Calculated properties

At the DD-PBE0 on HSE06 geometries level, gold on the gallium site (AuGa) in gallium(III) arsenide (GaAs) (charge +1, spin 3/2, about C3v symmetry, nucleus: As with 4 Ga at 2.45 to 2.46 Å, 6.17 Å from the atom with the most spin, mean of 3 alike) (remark: the ground state is unsure) shows a quadrupole coupling eQVzz/h of ⁷⁵As of 8.64 MHz and a net spin on the atom (in its Voronoi cell) of 0.038 electrons.
At the r2SCAN on HSE06 geometries level, a defect pair of arsenic on the nitrogen site and iron on the gallium site (AsN–FeGa) in gallium(III) nitride (GaN) (charge +1, spin 2, about C3v symmetry, nucleus: As with 1 Fe at 2.30 Å and 3 Ga at 2.32 Å, part of the defect, 2.3 Å from the atom with the most spin) (remark: may be spin-contaminated) shows a quadrupole coupling eQVzz/h of ⁷⁵As of 220 MHz and a net spin on the atom (in its Voronoi cell) of -0.143 electrons.